crystal  symmetry  system  theory  remark  result
MnMgSe$_{2}$  P$\bar{4}$m2  +2% equibiaxial strain in (001), other strain components zero  PET-OMat-S (machine-learned potential)  -  strain energy E$_{s}$ 6.222 meV/atom; average in-plane stress (tensile positive) 1.850 GPa
ordered Mg$_{0.5}$Zn$_{0.5}$GaAlO$_{4}$  Imm2  under biaxial strain of -0.5% in the (001) plane  SevenNet-l3i5 (machine-learned potential)  -  strain energy E$_{s}$ 0.352 meV/atom; average in-plane stress (tensile positive) -1.106 GPa
ZnCaO$_{2}$  Pmmn  under biaxial strain of -1.2% in the (001) plane  DFT (PBEsol)  -  strain energy E$_{s}$ 3.143 meV/atom; average in-plane stress (tensile positive) -3.395 GPa
stannite copper cadmium tin selenide  I$\bar{4}$2m  uniaxial [100] strain of -1%  DFT (r2SCAN)  -  strain energy E$_{s}$ 0.273 meV/atom; tension-positive uniaxial stress -0.341 GPa
In6GaN7  R3  -2.4% uniaxial strain along [1-100]  GFN1-xTB (tight binding)  -  strain energy E$_{s}$ 2.756 meV/atom; tension-positive uniaxial stress -2.205 GPa
HgMg2S2Te  P3m1  -0.5% uniaxial strain along [0001]  vdW-DF3-opt1  -  strain energy E$_{s}$ 0.144 meV/atom; tension-positive uniaxial stress -0.273 GPa
pyrite iridium oxide  -  under biaxial strain of +3% in the (001) plane  PET-OMat-S (machine-learned potential)  -  strain energy E$_{s}$ 24.80 meV/atom; average in-plane stress (tensile positive) 13.14 GPa
scheelite-type barium tungstate  I4$_{1}$/a  uniaxial [001] strain of -1.2%  mBEEF  -  strain energy E$_{s}$ 0.557 meV/atom; tension-positive uniaxial stress -0.679 GPa
ordered TiTa$_{0.5}$Nb$_{0.5}$Co$_{2}$Al$_{2}$  Cm  under biaxial strain of -1.5% in the (001) plane  PET-OMat-S (machine-learned potential)  -  strain energy E$_{s}$ 5.327 meV/atom; average in-plane stress (tensile positive) -4.011 GPa
Sn$_{2}$Te$_{3}$  P1  under biaxial strain of -0.5% in the (001) plane  DFT (PBEsol)  -  strain energy E$_{s}$ 0.299 meV/atom; average in-plane stress (tensile positive) -0.302 GPa
selenium dioxide  Pmc2$_{1}$  under biaxial strain of -1% in the (010) plane  CHGNet 0.3.0+D3(BJ) (machine-learned potential)  doubtful: it relaxed to a cell whose proportions differ from the given one's by over 8%  strain energy E$_{s}$ 0.411 meV/atom; average in-plane stress (tensile positive) -0.588 GPa
Al$_{3}$PdRh$_{2}$Hf$_{3}$  P$\bar{6}$2m  -3% equibiaxial strain in (0001), other strain components zero  DFT (r2SCAN)  doubtful  strain energy E$_{s}$ 36.72 meV/atom